With r²SCAN with a full core hole, we obtain for an O atom (neighbours Ga at 1.87 Å (which has 4 O), Ga at 1.94 Å (3 O), In at 2.21 Å (6 O); 3.27 Å from the defect) at an O vacancy (charge 0; the missing O was bonded to 2 In and 2 Ga; nearest metals Ga at 1.5 Å, Ga at 1.7 Å, In at 2.5 Å, In at 2.7 Å and In at 3.6 Å) in non-crystalline In-Ga oxide of metal composition In:Ga = 3:1 (1 eV line broadening, absolute energy scale set by the measured peak of ZnO) (remark: not checked against measurements; a learned potential made the glass) an O K-edge XANES peak height (absolute cross section, peak 1 of 4) of 1.16 Mb, an absolute height of the 2nd of 4 peaks in the oxygen K-edge absorption spectrum of 0.82 Mb, an O K-edge XAS peak height (absolute cross section, 3rd of 4 peaks) of 0.62 Mb and a cross section at the 4th of 4 maxima in the O K-edge XANES of 0.41 Mb.
Calculations on an O atom (neighbours In at 2.09 Å (which has 5 O), In at 2.18 Å (6 O), In at 2.22 Å (6 O), In at 2.27 Å (6 O)) in glassy In<sub>2</sub>O<sub>3</sub> (pristine, quenched model 7, 1 eV broadening, energies calibrated against the measured ZnO peak) with LAK with a full core hole on r²SCAN geometries (remark: not checked against measurements; a learned potential made the glass) yield an O K-edge XANES peak height (absolute cross section, peak 1 of 3) of 1.12 Mb, an absolute height of the 2nd of 3 peaks in the oxygen K-edge absorption spectrum of 0.80 Mb and an O K-edge XAS peak height (absolute cross section, 3rd of 3 peaks) of 0.82 Mb.